rock-salt CsF by SCAN => C$_{33}$ 54.7 GPa, C$_{44}$ 7.4 GPa, C$_{66}$ 7.4 GPa [experimental value: C44 = 7.03 GPa (NaCl structure, single crystal, 298 K, adiabatic, ultrasonic)]